First-principles data

## Au8Cu3 (C2/m, No. 12)
r²SCAN results
Cu 3d partial density of states at the Fermi level per eV per Cu atom: 0.11
Au 5d partial density of states at the Fermi level per eV per Au atom: 0.083

## AuZnSb2 (Cm)
r²SCAN results
Au 5d partial density of states at the Fermi level per eV per Au atom: 0.097
Zn 3d partial density of states at the Fermi level per eV per Zn atom: 0.010
Sb 5s partial density of states at the Fermi level per eV per Sb atom: 0.036
Sb 5p partial density of states at the Fermi level per eV per Sb atom: 0.50

## La6PtS2Se3 (C2/m, No. 12)
r2SCAN+rVV10 results
La 5d partial density of states at the Fermi level per eV per La atom: 0.70
La 4f partial density of states at the Fermi level per eV per La atom: 0.12
Pt 5d partial density of states at the Fermi level per eV per Pt atom: 0.091
Se 4p partial density of states at the Fermi level per eV per Se atom: 0.072
S 3p partial density of states at the Fermi level per eV per S atom: 0.045

## Pt2Te (P63/mmc, No. 194)
r²SCAN results
Pt 5d partial density of states at the Fermi level per eV per Pt atom: 0.37
Te 5s partial density of states at the Fermi level per eV per Te atom: 0.070
Te 5p partial density of states at the Fermi level per eV per Te atom: 0.39

## Ca2HgPd2 (Immm, No. 71)
r²SCAN results
Ca 3d partial density of states at the Fermi level per eV per Ca atom: 0.35
Pd 4d partial density of states at the Fermi level per eV per Pd atom: 0.12
Hg 5d partial density of states at the Fermi level per eV per Hg atom: 0.018

## Zr10MoBi5 (I422)
r²SCAN results
Zr 4d partial density of states at the Fermi level per eV per Zr atom: 1.03
Mo 4d partial density of states at the Fermi level per eV per Mo atom: 0.98
Bi 6s partial density of states at the Fermi level per eV per Bi atom: 0.013
Bi 6p partial density of states at the Fermi level per eV per Bi atom: 0.11

## Sr2HfPt4Ga3 (P-4m2)
r²SCAN results
Sr 4d partial density of states at the Fermi level per eV per Sr atom: 0.49
Hf 5d partial density of states at the Fermi level per eV per Hf atom: 1.12
Pt 5d partial density of states at the Fermi level per eV per Pt atom: 0.46
Ga 4s partial density of states at the Fermi level per eV per Ga atom: 0.045
Ga 4p partial density of states at the Fermi level per eV per Ga atom: 0.60

## PdSb2Sc6 (P-62m, No. 189)
r²SCAN results
Sc 3d partial density of states at the Fermi level per eV per Sc atom: 0.90
Pd 4d partial density of states at the Fermi level per eV per Pd atom: 0.12
Sb 5s partial density of states at the Fermi level per eV per Sb atom: 0.010
Sb 5p partial density of states at the Fermi level per eV per Sb atom: 0.066